First-principles data

With HSE06, we obtain for a neutral Na vacancy (V_Na) (next to 2 Cl and 4 H) in tetragonal Na5HCl4 [I4/mmm] (30-site supercell) (remark: doubtful) a calculated widest gap in the density of states around E_F of 2.752 eV.
With LDA, we obtain for Zn on the Ta site (Zn_Ta) in 1T-tantalum disulphide [P-3m1] (5.56% Zn-doped) (remark: doubtful: the cells may differ in a second way, such as a distortion that only some of them made, so their differences needn't come from the stated change) a DOS within ~0.4 eV of E_F of 0.422 states/eV per atom.
Calculations on orthorhombic Cr2MnTeO8(010) surface [Cmmm] (9.6 Å thick film) with MS0 (remark: not the ground state) yield an electron work function of 6.45 eV.
Calculations on rhombohedral Cu3Ni3Ti2 [R32] with PBEsol yield a ΔE_f of -0.29 eV per atom.
With r2SCAN, we obtain for Ta on the Hf site (Ta_Hf) in rhombohedral Hf2Be17 [R-3m] (sublattice concentration 1/4) a DOS within ~0.4 eV of E_F of 0.149 states/eV per atom.
With PBEsol+DMFT, we obtain for tetragonal FeNb4P [P4/mcc] a max. long-lived d moment (PM state) of 0.250 μ_B and a largest instantaneous d-shell magnetic moment of 1.790 μ_B.
Calculations on La12Ag2AuZn6Al3 [C2/m] with PET-OMAD-S (machine-learned potential) (remark: doubtful: this method may have relaxed the cell to another structure than the given one) yield a maximum zone-centre phonon frequency ω_max of the modelled cell of 219.3 1/cm and a formation energy referenced to the C2/m phases of La4AgZn2Al and La4AuZn2Al of 0.224 meV/atom.
With PBEsol, we obtain for hexagonal Ni3Sc2Si [P6_3/mmc] a ΔE_f of -0.77 eV per atom.